hydroxylated (101) surface of α-cristobalite SiO$_{2}$, 4.9 OH nm⁻², all single silanols, reaction O-SiH(NMe2)2* + N2O → O-Si(NMe2)2(OH)* + N2 (oxidant's insertion; following O-H* + SiH(NMe2)3 → O-SiH(NMe2)2* + HNMe2; the grafted Si is bonded to one O of the surface), 1.63 nm² surface cell by RPBE//r²SCAN+rVV10 (remark: not checked against measurements) → forward reaction barrier from the adsorbed state 1.71 eV, relative energy of the transition state (zero = separated reactants) 1.86 eV, backward barrier from the adsorbed products 5.40 eV, overall activation energy, largest rise from any state to a later one, with desorption included 1.86 eV